DFT results

Mg7In12Sn [R-3, #148], recoil-free γ-ray resonance absorption by tin-119; DFT-r2SCAN; Sn isomer shift relative to CaSnO3 or SnO2 2.47 mm/s; quadrupolar splitting for Sn -1.02 mm/s; Sn-site V_zz 12.3 ×10²¹ V/m²; η of the EFG at Sn 0.00
Sn(IO3)4 [P-1, #2], recoil-free γ-ray resonance absorption by tin-119; r²SCAN+rVV10; Sn isomer shift relative to CaSnO3 or SnO2 0.02 mm/s; quadrupolar splitting for Sn 0.48 mm/s; Sn-site V_zz -5.68 ×10²¹ V/m²; η of the EFG at Sn 0.35
RhPd14Sn [Amm2, #38], recoil-free γ-ray resonance absorption by tin-119; DFT-r2SCAN; Sn isomer shift relative to CaSnO3 or SnO2 1.43 mm/s; quadrupolar splitting for Sn 0.22 mm/s; Sn-site V_zz -2.51 ×10²¹ V/m²; η of the EFG at Sn 0.70
Nb6VSn [Cmmm, #65], recoil-free γ-ray resonance absorption by tin-119; DFT-r2SCAN; Sn isomer shift relative to CaSnO3 or SnO2 1.44 mm/s; quadrupolar splitting for Sn 0.68 mm/s; Sn-site V_zz -8.17 ×10²¹ V/m²; η of the EFG at Sn 0.17
Zr4SnC2Bi [P-6m2], 119Sn Mössbauer spectrum; DFT-r2SCAN; Sn isomer shift relative to CaSnO3 or SnO2 2.09 mm/s; quadrupolar splitting for Sn 2.58 mm/s; Sn-site V_zz -31.2 ×10²¹ V/m²; η of the EFG at Sn 0.00
DyNiSn [P-62m], 119Sn Mössbauer spectrum; DFT-r2SCAN; Sn isomer shift relative to CaSnO3 or SnO2 1.66 mm/s; quadrupolar splitting for Sn -0.74 mm/s; Sn-site V_zz 8.67 ×10²¹ V/m²; η of the EFG at Sn 0.44
Sc4SnCBi [Cmcm], 119Sn Mössbauer spectrum; DFT-r2SCAN; Sn isomer shift relative to CaSnO3 or SnO2 1.75 mm/s; quadrupolar splitting for Sn 0.38 mm/s; Sn-site V_zz -4.56 ×10²¹ V/m²; η of the EFG at Sn 0.02
Zn2Sn [Cmcm, #63], recoil-free γ-ray resonance absorption by tin-119; DFT-r2SCAN; Sn isomer shift relative to CaSnO3 or SnO2 2.54 mm/s; quadrupolar splitting for Sn 0.64 mm/s; Sn-site V_zz -7.49 ×10²¹ V/m²; η of the EFG at Sn 0.46
Rb4SnO3 [Cc, #9], recoil-free γ-ray resonance absorption by tin-119; r²SCAN+rVV10; Sn isomer shift relative to CaSnO3 or SnO2 1.60 mm/s; quadrupolar splitting for Sn 1.22 mm/s; Sn-site V_zz -14.5 ×10²¹ V/m²; η of the EFG at Sn 0.25
NaBiSn2Br8 [P2/m, #10], recoil-free γ-ray resonance absorption by tin-119; r²SCAN+rVV10; Sn isomer shift relative to CaSnO3 or SnO2 4.16 mm/s; quadrupolar splitting for Sn 0.29 mm/s; Sn-site V_zz -3.21 ×10²¹ V/m²; η of the EFG at Sn 0.67
Y2Au3Al4Sn [P-4m2, #115], recoil-free γ-ray resonance absorption by tin-119; DFT-r2SCAN; Sn isomer shift relative to CaSnO3 or SnO2 1.79 mm/s; quadrupolar splitting for Sn 1.16 mm/s; Sn-site V_zz -13.9 ×10²¹ V/m²; η of the EFG at Sn 0.00
AgScSnSe3 [Pnma, #62], recoil-free γ-ray resonance absorption by tin-119; r²SCAN+rVV10; Sn isomer shift relative to CaSnO3 or SnO2 2.82 mm/s; quadrupolar splitting for Sn 1.18 mm/s; Sn-site V_zz -13.7 ×10²¹ V/m²; η of the EFG at Sn 0.46
NiRhPdSn [I-4m2, #119], recoil-free γ-ray resonance absorption by tin-119; DFT-r2SCAN; Sn isomer shift relative to CaSnO3 or SnO2 1.36 mm/s; quadrupolar splitting for Sn 0.36 mm/s; Sn-site V_zz -4.28 ×10²¹ V/m²; η of the EFG at Sn 0.19
Cs3SnPS7 [P-1], 119Sn Mössbauer spectrum; r²SCAN+rVV10; Sn isomer shift relative to CaSnO3 or SnO2 1.40 mm/s; quadrupolar splitting for Sn -1.39 mm/s; Sn-site V_zz 14.9 ×10²¹ V/m²; η of the EFG at Sn 0.88
BaIn2Sn [P21/m], 119Sn Mössbauer spectrum; DFT-r2SCAN; Sn isomer shift relative to CaSnO3 or SnO2 2.06 mm/s; quadrupolar splitting for Sn -0.38 mm/s; Sn-site V_zz 4.62 ×10²¹ V/m²; η of the EFG at Sn 0.10
Y3RhAl3Sn2 [P-62m, #189], recoil-free γ-ray resonance absorption by tin-119; DFT-r2SCAN; Sn isomer shift relative to CaSnO3 or SnO2 1.76 mm/s; quadrupolar splitting for Sn 1.23 mm/s; Sn-site V_zz -14.9 ×10²¹ V/m²; η of the EFG at Sn 0.00